Ga2BeCo4Ti (P4/mmm) was studied in r²SCAN, where its maximum local moment m_max equals 0.86 Bohr magnetons, its Js equals 0.00 T, its modulus of the electron spin polarization P(EF) equals 0.00 % and its magnetic energy difference ΔE = E_other − EFM (lowest-energy other order) equals -37 meV per magnetic atom. Within r²SCAN, VRuRh5Ir (Immm) is found to have a maximum local moment m_max of 0.73 Bohr magnetons, a Js of 0.08 T, a modulus of the electron spin polarization P(EF) of 2 % and a magnetic energy difference ΔE = E_other − EFM (lowest-energy other order) of 8 meV per magnetic atom. Within r²SCAN, Ga2MoNb4Ti (P-4m2) (remark: the magnetic order is undecided) is found to have a maximum local moment m_max of 0.18 Bohr magnetons, a Js of 0.00 T, a modulus of the electron spin polarization P(EF) of 0.00 % and a magnetic energy difference ΔE = E_other − EFM (lowest-energy other order) of -2 meV per magnetic atom. beta-MnS (F-43m) was studied in r²SCAN, where its maximum local moment m_max equals 4.12 Bohr magnetons, its Js equals 0.00 T and its magnetic energy difference ΔE = E_other − EFM (lowest-energy other order) equals -195 meV per magnetic atom. As measured, it has an ordered moment of 5 μB (β, zinc blende, for Mn). ThCuLa2O6 (P4/mmm) was studied in r²SCAN, where its maximum local moment m_max equals 0.48 Bohr magnetons, its Js equals 0.00 T and its magnetic energy difference ΔE = E_other − EFM (lowest-energy other order) equals -42 meV per magnetic atom. AlMnF6 (P-1) was studied in r2SCAN+U (remark: the magnetic order is undecided), where its maximum local moment m_max equals 3.32 Bohr magnetons, its Js equals 0.51 T and its magnetic energy difference ΔE = E_other − EFM (lowest-energy other order) equals 0.0 meV per magnetic atom. ThLa2O (P4/nmm) was studied in r2SCAN+rVV10, where its maximum local moment m_max equals 0.12 Bohr magnetons, its Js equals 0.08 T, its modulus of the electron spin polarization P(EF) equals 1 % and its magnetic energy difference ΔE = E_other − EFM (lowest-energy other order) equals 10 meV per magnetic atom. IrSi2 (P4/mmm) was studied in r2SCAN+rVV10, where its maximum local moment m_max equals 0.33 Bohr magnetons, its Js equals 0.12 T, its modulus of the electron spin polarization P(EF) equals 36 % and its magnetic energy difference ΔE = E_other − EFM (lowest-energy other order) equals 7.2 meV per magnetic atom. Within r2SCAN+U, OsFeCa2O6 (Pca2_1) is found to have a maximum local moment m_max of 3.87 Bohr magnetons, a Js of 0.00 T and a magnetic energy difference ΔE = E_other − EFM (lowest-energy other order) of -202 meV per magnetic atom. PtMnO4 (Pnc2) was studied in r2SCAN+U, where its maximum local moment m_max equals 2.60 Bohr magnetons, its Js equals 0.00 T and its magnetic energy difference ΔE = E_other − EFM (lowest-energy other order) equals -8.7 meV per magnetic atom. Within r2SCAN+U, ZnFeGaO4 (Imma) is found to have a maximum local moment m_max of 4.02 Bohr magnetons, a Js of 0.00 T and a magnetic energy difference ΔE = E_other − EFM (lowest-energy other order) of -11 meV per magnetic atom. Pd5Ni2 (I4/mmm) was studied in r²SCAN, where its maximum local moment m_max equals 0.91 Bohr magnetons, its Js equals 0.39 T, its modulus of the electron spin polarization P(EF) equals 64 % and its magnetic energy difference ΔE = E_other − EFM (lowest-energy other order) equals 11 meV per magnetic atom.